With r2SCAN, we obtain for LaBi$_{2}$SbO$_{6}$ (space group P2/c) a density of 7.06 g/cm³, an energy above competing phases of 39 meV/atom and a cohesive energy of 4.75 eV/atom.

Calculations on Pb$_{2}$CdF$_{6}$ (space group Immm) with r2SCAN yield a density of 7.49 g/cm³, an energy above competing phases of 13 meV/atom and a cohesive energy of 3.85 eV/atom.

Calculations on Th3O4Se2 (space group I4/mmm) with r2SCAN+rVV10 yield a density of 9.64 g/cm³, an energy above competing phases of 4 meV/atom and a cohesive energy of 7.54 eV/atom.

With r2SCAN, we obtain for ThRuAl (space group P$\bar{6}$2m) a density of 9.89 g/cm³, an energy above competing phases of 23 meV/atom, a cohesive energy of 5.93 eV/atom and a states at Fermi level of 0.89 per eV per atom.

With r2SCAN+rVV10, we obtain for ThAlCN (space group P4/nmm) a density of 7.83 g/cm³ and a cohesive energy of 6.52 eV/atom.

Calculations on LiCuO$_{2}$ (space group C2/m) with r2SCAN yield a density of 4.58 g/cm³, an energy above competing phases of 26 meV/atom and a cohesive energy of 4.04 eV/atom.

When Cd(IO3)2 (phase not stated) is measured, the density is 6.48 g/cm³ (298 K). Calculations on cadmium iodate (Cd(IO$_{3}$)$_{2}$) (space group Fdd2) with r2SCAN+rVV10 yield a density of 5.78 g/cm³, an energy above competing phases of 57 meV/atom and a cohesive energy of 2.97 eV/atom.

With PBE, we obtain for CsTaSe$_{3}$ (space group P6$_{3}$/mmc) a density of 5.67 g/cm³, an energy above competing phases of 17 meV/atom, a cohesive energy of 4.33 eV/atom and a states at Fermi level of 0.37 per eV per atom.